Computed values

r²SCAN run on Y3Tl3S3TeSe2 in Cm, no. 8 (remark: doubtful) finished: effective mass of electrons = 1.21 m0
LDA run on GaAl4BN6 in Cm, no. 8 finished: effective mass of electrons = 0.34 m0